Calculated properties

Within r2SCAN+rVV10, one adsorbed Zr atom on an Cu(110) substrate is found to have a distance to the nearest Cu atom (at the easiest hop's saddle) of 2.44 Å, a height above the clean surface's outermost atom (at the easiest hop's saddle) of 1.23 Å, a Bader charge (at the easiest hop's saddle) of 1.25 e and a magnitude of its Hirshfeld spin moment (at the easiest hop's saddle) of 0.00 μB.